Computed values

Compound  Symmetry  System  Functional  Hole mass (harmonic mean over directions) [m_e]  Energy relative to the unstrained cell [meV/atom]  Mean in-plane stress, positive in tension [GPa]
NbTaLi2O6  No. 146  +1.2% biaxial strain parallel to (0001)  DFT-PBE  1.978  2.801  3.594